Computed values

* Nb3Rh3Pd2 [Pmmm, no. 47]: r2SCAN meta-GGA principal component of the electric field gradient at the palladium site 3.75 ×10²¹ V/m², electric field gradient asymmetry η at the palladium nucleus 0.82, absolute value of the nuclear quadrupole coupling constant of palladium 59.8 MHz, highest Pd NQR frequency 16.3 MHz
* C12H18Fe3N4O18 [P-1, no. 2]: r²SCAN+U+rVV10 conduction-band effective mass 5.20 m_0